Simulation summary

CH2CO adsorbed on the Cu(111) surface was studied in rev-vdW-DF2, where its shortest interfacial C–Cu bond, adsorbate C to surface Cu equals 2.27 angstrom, its intra-adsorbate C–H bond length equals 1.09 angstrom, its d_C–C of the adsorbed species equals 1.34 angstrom and its intra-adsorbate C–O bond length equals 1.16 angstrom.